GGA-PBEsol gives intermetallic PtCuZn$_3$(001) (space group C2/c) (6.5 Å thick layer) a calculated electronic band gap of 0.00 eV.